Calculated properties

GFN1-xTB (tight binding) gives Nb2 S7 Se1 W2 in Pm (-2.4% uniaxial strain along [100]) (remark: doubtful: this method may have relaxed the cell to another structure than the given one) a V/N of 16.5 A^3/atom.
DFT-PBE gives Co1 Pd3 in Pm-3m a V/N of 14.4 A^3/atom.
DFT-r2SCAN gives a nanosheet of Hf3 S5 Te1 (+3% biaxial strain in its plane) (remark: doubtful) an electron affinity χ of 4.84 eV.
revPBE gives Bi1 Li1 O3 in R-3 (on the lattice of LiNbO3) an electron band mass of 0.35 m_e.
PBE+D3(BJ) predicts that ordered InP0.5As0.5 in P3m1 (remark: without LO-TO splitting) has an ω_max(Γ) of 304 cm-1.
DFT-PBE predicts that Cs1 F4 Li1 Zn1 in P4/mmm has a calculated Eg (direct) of 4.958 eV.
DFT (LDA) predicts that C1 N1 Ti2 in P-3m1 (+2.25% uniaxial strain along [0001], other dimensions held) has a DOS within ~0.2 eV of EF of 0.411 states/eV per atom and a mean carrier speed at the Fermi energy of 3.775 10⁵ m/s.
DFT (LDA) predicts that GaAlP2 in P-4m2 (-1.6% biaxial strain in the (100) plane) has a harmonic mean of the directional hole effective masses of 0.269 m_e.
DFT-PBE gives Hf1 Nb1 O4 in Pmn2_1 a formation energy of -2.93 eV/atom.
DFT-PBE gives Co1 Ni1 Si3 Ti1 in R3m (+1% biaxial strain in the (0001) plane) an ε⊥ (normal to the (0001) plane) of -0.843 %.
DFT-PBEsol predicts that a nanosheet of Se1 Te1 Ti1 has an average nearest-neighbor distance ⟨dNN⟩ of 2.614 Å, a thickness excluding van der Waals radii of 3.391 Å, a lattice parameter along the a axis of 3.537 Å and a Ti-site bond length averaged over the 6 nearest neighbours of 2.660 Å.
PET-MAD-S 1.6 (machine-learned potential) gives In1 Mg2 N1 in Cmcm (remark: without LO-TO splitting) an ω_max(Γ) of 572 cm-1.